DFT results

AgScSe2 (P3m1) | GGA-PBEsol | volume 22.9 Å³/atom
Ti4CoCu8Al3 (P4/mmm), +0.8% biaxial strain in the (001) plane | EAM (force field) (remark: doubtful: it relaxed to a cell whose proportions differ from the given one's by over 8%) | volume 14.3 Å³/atom
SrNiPdSi (R3m) | r²SCAN | volume 19.9 Å³/atom
InNi$_2$U$_2$ (P4/mbm), +1.6% isotropic strain within the (001) plane | GGA-PBEsol | volume 18.3 Å³/atom